B2 ScRu (Pm-3m, no. 221) | r2SCAN | ρ(300 K): 7 μΩ cm
hexagonal WC (P-6m2), +1% biaxial strain in the (0001) plane | PBEsol | ρ(300 K): 12 μΩ cm [lab value: unstrained WC (hexagonal, P-6m2): resistivity = 20 μΩ cm (293 K)]